DFT results

[r²SCAN] Ra2RhH6 (radium rhodium hydride) (space group Fm-3m, cubic): magnetic moment per atom = 0.00 Bohr magnetons per atom
[RPBE] Y2Ni2In intermetallic (space group Cmmm, orthorhombic), (010) facet: RPBE E_ads(N2, molecular) = -0.79 eV
[r²SCAN+U] MnV2O7 (manganese vanadium oxide) (space group Pa-3, cubic), (100) facet, on: cation: cation-site H2O adsorption energy = -1.14 eV, cation-site NH3 adsorption energy = -1.72 eV, H2O adsorption energy minus NH3 adsorption energy on a metal/metalloid cation = 0.59 eV
[r²SCAN] ordered In0.5Al0.5P (space group Pna21, orthorhombic): heat of formation = -0.56 eV/atom
[r²SCAN] Ti3N2 (titanium nitride) (space group C2/m, monoclinic): theoretical density = 5.05 g cm⁻³, energy relative to the most stable decomposition products = 5 meV per atom, cohesive energy per atom = 6.40 eV/atom, density of states at the Fermi level = 0.55 per eV per atom
[r²SCAN+rVV10] PtAg2 intermetallic (space group Cmcm, orthorhombic): theoretical density = 14.05 g cm⁻³, energy relative to the most stable decomposition products = 57 meV per atom, cohesive energy per atom = 4.15 eV/atom, density of states at the Fermi level = 0.26 per eV per atom
[r²SCAN+rVV10] Tl8Al4Si2Te3Se11 (space group P1, triclinic): theoretical density = 6.09 g cm⁻³, energy relative to the most stable decomposition products = 43 meV per atom, cohesive energy per atom = 3.51 eV/atom
[r²SCAN] Li2TiB4 (lithium titanium boride) (space group R-3m, rhombohedral): atomic volume = 10.4 Å3/atom
[r²SCAN+rVV10] KNa5Ba3O6 (potassium sodium barium oxide) (space group P21/m, monoclinic): heat of formation = -1.92 eV/atom
[HSE06] Ag6Al5Si6BO24 (space group P2, monoclinic): calculated electronic band gap = 3.85 eV
[r²SCAN] Ba2AlNbO6 (barium aluminum niobium oxide) (space group Fm-3m, cubic), (110) facet: valence band maximum below the vacuum level = 6.06 eV
[HSE06] Cu2AlSi2As3Se2 (space group Imm2): calculated electronic band gap = 0.66 eV